DFT results

Zr2Ti3C5 (space group R-3m), neutral Zr vacancy, 40-atom cell | HSE06 | D(E) averaged from about 0.4 eV below to about 0.4 eV above E_F: 0.217 states/eV per atom
tetragonal Ga9YZr2 (space group P4/mmm, tetragonal) | optB88-vdW (remark: doubtful) | D(E) averaged from about 0.4 eV below to about 0.4 eV above E_F: 0.379 states/eV per atom
tetragonal Mn2PtTi (space group P4/mmm, tetragonal), neutral H_i, 32-site supercell | r²SCAN+rVV10 | D(E) averaged from about 0.4 eV below to about 0.4 eV above E_F: 0.848 states/eV per atom | spin polarization ratio near the Fermi energy: 4.72 % | total magnetic moment per cell: 2.038 μB | largest atomic spin magnetic moment: 3.794 μB
rhombohedral C2HfTaV (space group R3m, rhombohedral) | optB86b-vdW | D(E) averaged from about 0.4 eV below to about 0.4 eV above E_F: 0.449 states/eV per atom
hexagonal Al3Ge2NiSr3 (space group P-62m, hexagonal), Sn_Al, Sn doping level: 11.1% | PBEsol | D(E) averaged from about 0.4 eV below to about 0.4 eV above E_F: 0.416 states/eV per atom
cubic GePtRh (space group F-43m, cubic), neutral Rh_Ge, 24-site supercell | LDA | D(E) averaged from about 0.4 eV below to about 0.4 eV above E_F: 0.579 states/eV per atom
Cu3Sn (space group P63/mmc), W substituting for Sn, 16.7% W | PBEsol | D(E) averaged from about 0.4 eV below to about 0.4 eV above E_F: 0.364 states/eV per atom
orthorhombic AlCuGaTa (space group Pmmm, orthorhombic) | HISS | D(E) averaged from about 0.4 eV below to about 0.4 eV above E_F: 0.182 states/eV per atom
tetragonal dichromium boride | PBEsol | D(E) averaged from about 0.4 eV below to about 0.4 eV above E_F: 0.821 states/eV per atom
hexagonal AlNNbTi (space group P-6m2, hexagonal) | r2SCAN | D(E) averaged from about 0.4 eV below to about 0.4 eV above E_F: 0.430 states/eV per atom
orthorhombic NiTi (space group Pnma, orthorhombic), Mo_Ti, site fraction 1/16 | r2SCAN | D(E) averaged from about 0.4 eV below to about 0.4 eV above E_F: 0.887 states/eV per atom
Ta5Ni4P4 (space group P-1), neutral Ni vacancy, 26-atom cell | HISS | D(E) averaged from about 0.4 eV below to about 0.4 eV above E_F: 0.237 states/eV per atom
trigonal Ge4Ir (space group P3121, trigonal) | vdW-DF3-opt2 | D(E) averaged from about 0.4 eV below to about 0.4 eV above E_F: 0.269 states/eV per atom
tetragonal AlV2 (space group I4/mmm, tetragonal), neutral vanadium antisite on the aluminum site, 27-site supercell | vdW-DF-cx | D(E) averaged from about 0.4 eV below to about 0.4 eV above E_F: 1.048 states/eV per atom
tetragonal In2ScZn (space group P4/mmm, tetragonal), neutral B_i, 32-site supercell | LDA | D(E) averaged from about 0.4 eV below to about 0.4 eV above E_F: 0.390 states/eV per atom
cubic CuInNi4 (space group F-43m, cubic) | PBEsol (remark: not the ground state; doubtful) | D(E) averaged from about 0.4 eV below to about 0.4 eV above E_F: 0.994 states/eV per atom
rhombohedral IrPt3Sc2 (space group R-3m, rhombohedral) | BLYP | D(E) averaged from about 0.4 eV below to about 0.4 eV above E_F: 0.887 states/eV per atom
hexagonal Fe5Ge3 (space group P63/mcm, hexagonal), Al_Fe (8-fold site), site fraction 1/20 | HSE06 | D(E) averaged from about 0.4 eV below to about 0.4 eV above E_F: 0.344 states/eV per atom | spin polarization ratio near the Fermi energy: -18.25 % | total magnetic moment per cell: 54.27 μB | largest atomic spin magnetic moment: 3.196 μB
hexagonal Hf3Mg3Zr (space group P63/m, hexagonal) | HSE06 | D(E) averaged from about 0.4 eV below to about 0.4 eV above E_F: 0.640 states/eV per atom
cubic MgRhSb (space group F-43m, cubic), In_Mg, site fraction 1/8 | HSE06 | D(E) averaged from about 0.4 eV below to about 0.4 eV above E_F: 0.468 states/eV per atom
hexagonal B2BaPt8Sr (space group P6/mmm, hexagonal), Ga_B, site fraction 1/6 | r2SCAN | D(E) averaged from about 0.4 eV below to about 0.4 eV above E_F: 0.477 states/eV per atom
trigonal AsB3N2 (space group P3m1, trigonal), neutral N_i, 48-site supercell | GFN1-xTB (tight binding) | D(E) averaged from about 0.4 eV below to about 0.4 eV above E_F: 0.033 states/eV per atom
cubic Ba3Nb4O12 (space group Im-3m, cubic), K_Ba, site fraction 1/6 | r2SCAN | D(E) averaged from about 0.4 eV below to about 0.4 eV above E_F: 0.162 states/eV per atom
tetragonal Cs2F5NbORb (space group I4mm, tetragonal) | r²SCAN+SOC (remark: doubtful: a missing or small moment may come from starting with too little spin, or none) | D(E) averaged from about 0.4 eV below to about 0.4 eV above E_F: 0.281 states/eV per atom